Calculated properties

amorphous Ge–Si–S (29 at.% Ge, 12 at.% Si and 59 at.% S) was studied in DFT-r2SCAN (remark: a learned potential made the glass), where its ε(0) equals 10.6.

amorphous (In0.61Ga0.39)2O3 was studied in DFT-r2SCAN (remark: a learned potential made the glass), where its ε(0) equals 15.8.